Calculated properties

Th3P4-type Hf₃N₄, +1.2% uniaxial strain along [111]
functional: r²SCAN
reciprocal of the direction-averaged inverse hole effective mass: 0.548 m0
strain-induced change in total energy: 1.209 meV atom⁻¹
longitudinal stress in uniaxial tension (+) or compression (−): 2.955 GPa

BaCa2AlO4F (I4/mcm)
functional: PBEsol
remark: doubtful
reciprocal of the direction-averaged inverse hole effective mass: 1.978 m0

C₂₆H₁₂S₈ (P1̄, no. 2)
functional: TM
remark: doubtful
reciprocal of the direction-averaged inverse hole effective mass: 1.258 m0

C₁₂H₁₂S₄ (P2₁/c, no. 14)
functional: r2SCAN+D3(BJ)
reciprocal of the direction-averaged inverse hole effective mass: 0.857 m0

C₄H₈N₁₀O₈ (P1̄, no. 2)
functional: r2SCAN+D3(BJ)
remark: doubtful
reciprocal of the direction-averaged inverse hole effective mass: 6.802 m0

ordered In₀.₂₅Al₀.₇₅As₀.₇₅P₀.₂₅ (Amm2, no. 38)
functional: mBJ
reciprocal of the direction-averaged inverse hole effective mass: 0.288 m0

Al₂Te₂S₃ (C2/m, no. 12)
functional: r2SCAN+rVV10
remark: doubtful
reciprocal of the direction-averaged inverse hole effective mass: 0.239 m0

n-decane (C₁₀H₂₂), at 0.5 GPa
functional: rVV10
remark: doubtful
reciprocal of the direction-averaged inverse hole effective mass: 2.281 m0

CdSnO₂ (Pmm2, no. 25), at 8 GPa
functional: r2SCAN+D3(BJ)
remark: doubtful
reciprocal of the direction-averaged inverse hole effective mass: 0.397 m0

GaB3N4 (Imm2), at 4 GPa
functional: LDA
remark: doubtful
reciprocal of the direction-averaged inverse hole effective mass: 0.761 m0

C₇H₅NO₅ (P1̄, no. 2), -0.75% biaxial strain in the (001) plane
functional: r2SCAN+D3(BJ)
reciprocal of the direction-averaged inverse hole effective mass: 2.700 m0

CaLiP (P6₃/mmc, no. 194)
functional: PBEsol
reciprocal of the direction-averaged inverse hole effective mass: 0.251 m0
G_VRH: 44.51 GPa
E_VRH: 104.5 GPa
C11: 126.8 GPa
C12: 27.81 GPa

LiCu2InTiSe4 (P-42m)
functional: HSE06
remark: doubtful
reciprocal of the direction-averaged inverse hole effective mass: 0.758 m0

SrZnC2O6 (R-3)
functional: r²SCAN
reciprocal of the direction-averaged inverse hole effective mass: 2.710 m0

orthorhombic KAlO₂, -0.8% biaxial strain in the (001) plane
functional: PBEsol
remark: doubtful
reciprocal of the direction-averaged inverse hole effective mass: 3.467 m0

ordered PbSe₀.₂₅S₀.₂₅Te₀.₅ (I4̄, no. 82)
functional: PBEsol
remark: doubtful
reciprocal of the direction-averaged inverse hole effective mass: 0.498 m0